First-principles data

## ScIr4CuGa2 (P4/mmm)
DFT (r2SCAN) results
ΔH_f: -0.5 eV atom⁻¹

## Re3S4Cl (P2_1/c)
DFT (r2SCAN) results
m*_h,a: 3.0 m_0
hole effective mass along b: 12 m_0
out-of-plane hole effective mass (⊥ ab): 16 m_0

## C2H3Cl3 (P2_1/c)
r2SCAN+rVV10 results
valence-band hole effective mass at an angle of 26° to a: 3.0 m_0
m_h* at 3° from [101]: 8.8 m_0
hole effective mass along b: 9.6 m_0

## GaSbS3 (Pnma)
r2SCAN+rVV10 results
absolute value of the nuclear quadrupole coupling constant of antimony: 327 MHz
Sb NQR frequency ν_NQR (highest line): 97.9 MHz